SevenNet-0+D3(BJ) (machine-learned potential) run on In2TeSe (space group P3m1, No. 156) finished: single-crystal elastic constant C44 = 2.53 GPa, ν_VRH = 0.380
LDA run on SnMoS4 (space group P-6m2), Se substituting for S (next to 3 Mo), 1 in 16 finished: calculated HOMO-LUMO energy gap ΔE_HL = 0.017 eV